Calculated properties

compound, symmetry, case, method, remark, result
L10 GaTi, "P4/mmm, No. 123", -, PBEsol+DMFT, -, largest persistent d-electron local moment in the paramagnet 0.250 μB; maximum instantaneous local moment of a d shell 1.637 μB; quasiparticle mass enhancement factor m*/mb 1.273
CuBa4NaC2O10, "I-42m, No. 121", -, PBEsol+DMFT, -, largest persistent d-electron local moment in the paramagnet 0.018 μB; maximum instantaneous local moment of a d shell 0.811 μB
CrRh2Sn, I4/mmm, -1% uniaxial strain along [110], PBEsol+DMFT, -, largest persistent d-electron local moment in the paramagnet 3.455 μB; maximum instantaneous local moment of a d shell 3.702 μB
Co2CaGe2, "I4/mmm, No. 139", -, PBEsol+DMFT, -, largest persistent d-electron local moment in the paramagnet 0.110 μB; maximum instantaneous local moment of a d shell 1.392 μB; quasiparticle mass enhancement factor m*/mb 1.289
AlCoMn2, "F-43m, No. 216", +1.5% biaxial strain in the (110) plane, PBEsol+DMFT, -, largest persistent d-electron local moment in the paramagnet 3.248 μB; maximum instantaneous local moment of a d shell 3.482 μB
VTaAsP, "Imm2, No. 44", -, PBEsol+DMFT, -, largest persistent d-electron local moment in the paramagnet 0.115 μB; maximum instantaneous local moment of a d shell 1.857 μB; quasiparticle mass enhancement factor m*/mb 1.145
InTiSeS, "R3m, No. 160", on the lattice of ZrInSeS, PBEsol+DMFT, -, largest persistent d-electron local moment in the paramagnet 0.296 μB; maximum instantaneous local moment of a d shell 1.535 μB; quasiparticle mass enhancement factor m*/mb 1.251
BVO4, I41/amd, -, PBEsol+DMFT, -, largest persistent d-electron local moment in the paramagnet 0.000 μB; maximum instantaneous local moment of a d shell 1.464 μB
SnCo2Mn, "Fm-3m, No. 225", -, PBEsol+DMFT, -, largest persistent d-electron local moment in the paramagnet 3.560 μB; maximum instantaneous local moment of a d shell 3.708 μB
L10 PtPd, P4/mmm, -, PBEsol+DMFT, -, largest persistent d-electron local moment in the paramagnet 0.088 μB; maximum instantaneous local moment of a d shell 0.766 μB; quasiparticle mass enhancement factor m*/mb 1.069
ZnFeY2C, "P4/mmm, No. 123", +1.2% uniaxial strain along [110], PBEsol+DMFT, -, largest persistent d-electron local moment in the paramagnet 0.372 μB; maximum instantaneous local moment of a d shell 1.827 μB; quasiparticle mass enhancement factor m*/mb 1.342
NiCuSn4, P4/mmm, -, PBEsol+DMFT, -, largest persistent d-electron local moment in the paramagnet 0.040 μB; maximum instantaneous local moment of a d shell 0.951 μB; quasiparticle mass enhancement factor m*/mb 1.075
VSe, P63/mmc, -1% uniaxial strain along [0001], PBEsol+DMFT, not the ground state, largest persistent d-electron local moment in the paramagnet 2.940 μB; maximum instantaneous local moment of a d shell 3.093 μB
IrTi3Ta2, "R-3m, No. 166", -, PBEsol+DMFT, -, largest persistent d-electron local moment in the paramagnet 0.111 μB; maximum instantaneous local moment of a d shell 1.611 μB; quasiparticle mass enhancement factor m*/mb 1.097
Al3PdZr2, "R-3m, No. 166", -1.5% uniaxial strain along [1-100], PBEsol+DMFT, -, largest persistent d-electron local moment in the paramagnet 0.011 μB; maximum instantaneous local moment of a d shell 0.767 μB; quasiparticle mass enhancement factor m*/mb 1.002
MnCoPtNi, Pmmm, -, PBEsol+DMFT, -, largest persistent d-electron local moment in the paramagnet 3.700 μB; maximum instantaneous local moment of a d shell 3.839 μB